- Cs₂CdHgF₆ in Fm3̄m: PBE+D3 (remark: doubtful: it includes the strain energy of another functional's geometry) mixing energy relative to CsHgF₃ and CsCdF₃ in the Pm3̄m structure 1.503 meV/atom